Q: What does RPBE give for a (110)-oriented slab of PtNiZn₂ intermetallic (thickness ≈ 9 Å, indexed as {101} in the underlying tetragonal cell, Co substituted for the outermost Ni) (remark: doubtful)?
A: The mean density of states in a window of roughly ±0.2 eV centred on EF is 0.694 states/eV per atom, the DOS spin polarization near EF is -43.95 % and the largest on-site spin moment is 1.574 Bohr magnetons.

Q: What does LDA give for the (0001) face of W₃Mn intermetallic (R3̄m, #166) (3.6 Å thick layer)?
A: The electron work function is 4.60 eV.

Q: What does LDA give for Pb at the Ga position (site 3 of 3) in Ga₃Al₄P₇ (gallium aluminum phosphide) (R3m, #160) (1 out of 9) (remark: doubtful)?
A: The total magnetization of the cell is 0.237 Bohr magnetons and the largest on-site spin moment is 0.035 Bohr magnetons.

Task: estimate the PBE result for the (001) face of HfO₂ (hafnium oxide) (Pbca, #61) (10.1 Å thick layer).
Answer: ionization potential 7.24 eV